First-principles data

compound, symmetry, system, theory, remark, result
α-cristobalite SiO₂(101) surface with 4.9 single silanol groups per nm², -, "gain peak (mostly the antisymmetric C-H stretch of CH2 bonded to two C; the lower in wavenumber of 2 such) in the infrared difference spectrum (after less before, reacting groups only, field normal to the surface, 20 cm-1 line width) of the step O-H* + Ir(MeCp)(chd) → O-Ir(chd)* + MeCpH (chd = 1,3-cyclohexadiene), 1.6 nm² cell", r2SCAN+rVV10, not checked against measurements; the product may have lower forms, increase in infrared intensity per cell (equivalent single line of the same height) 3.2 km/mol
ruthenium, No. 225, "in tension along [211], other stresses relaxed", RPBE, past the first instability in r2SCAN, true stress at 21.2% elongation 41.5 GPa; true stress at 22.5% elongation 39.7 GPa
amorphous In-Zn oxide (In:Zn = 2:1), -, "O atom (neighbours Zn at 1.97 Å (which has 4 O), In at 2.09 Å (3 O), In at 2.31 Å (6 O), In at 2.40 Å (5 O); 3.37 Å from the defect) at an O vacancy with one H 2.7 Å away (charge 0; as H on metal; the missing O was bonded to 3 In; the metals nearest to the vacant site are In at 1.7 Å, Zn at 2.4 Å, In at 2.5 Å, Zn at 2.5 Å and Zn at 3.2 Å)", HSE06 on r2SCAN geometries, a learned potential made the glass; the structure isn't a minimum in HSE06; it may ionize in a larger cell; this form is never the stable one in HSE06, site-projected s spin magnetisation (PAW sphere) 0.003 electrons; l = 1 projected spin population in the atom's PAW augmentation sphere 0.064 electrons
bare (100) face of Si with tilted dimers in p(2×2) periodicity, -, "one impact of a neutral 25 eV Cl atom, incident along the normal, aimed at a point 0.1 Å from the highest Si atom, on a line that passes 0.10 Å from Si at the top and 1.82 Å from Si 1.4 Å below the top, slab at 0 K", RPBE on r2SCAN geometries, "not checked against measurements; the slab is thin for this impact; not converged with the k-mesh; one trajectory, not a mean", "net energy change after the Cl impact: relaxed slab with the Cl plus whatever left it at rest, minus pristine slab plus free Cl 4.25 eV"
β-Ga₂O₃ (010) surface without adsorbates, -, "surface O atom (bonded to 3 Ga; level with the adsorbate-free surface's top heavy atom) beside reacted Si2Cl6 (split into Cl4Si2 (on O) and 2 × Cl (on Ga)), coverage 0.73 per nm²", r2SCAN ΔSCF on r2SCAN+rVV10 geometries, "its lab check passed, but had no case like this; the surface is metastable, as it has a lower form; other products may be lower", "O 1s core-level binding energy (CLBE, from the surface's pre-adsorption vacuum level, aligned to one measured peak) 536.46 eV; O 1s core-level shift with respect to the substrate line 0.12 eV; initial-state part of BE(O 1s) − BE(substrate O 1s) 0.25 eV; final-state contribution to the O 1s core-level shift relative to the substrate peak -0.13 eV"
SiH₃ adsorbed on Si-terminated PtSi(011) (b < a < c) precovered with 15.8 Si nm⁻², -, 1.58 nm² cell, rev-vdW-DF2, the surface itself rearranges; the layer rearranges into a lower form than its reference; the search may have missed a lower arrangement of the layer, adsorbate net charge from Bader charge analysis 0.12 e; ΔWF on adsorption 0.03 eV; harmonic ν_max of the adsorbate 2158 cm^-1
wurtzite GaN, P63mc, "interstitial Au, charge +1", DFT (r2SCAN), -, atoms-in-molecules (AIM) charge of one gallium atom 1.2 Å from the defect's center 1.49 e; N Bader charge averaged over 2 atoms of the type with the lower signed value among 2 types 2.2 Å from the defect center -1.58 e; Bader charge of one N atom 2.2 Å from the defect center (higher value of the 2 types at that distance) -1.44 e; atoms-in-molecules (AIM) charge of one nitrogen atom 2.7 Å from the defect's center -1.44 e; atoms-in-molecules (AIM) charge of one nitrogen atom 3.0 Å from the defect's center -1.66 e; atoms-in-molecules (AIM) charge of one gallium atom 3.1 Å from the defect's center 1.62 e
gaseous SbMe(NEt2), -, name: (diethylamido)(methyl)antimony, ωB97M-V//ωB97X-D3(BJ), not checked against measurements, adiabatic EA 0.97 eV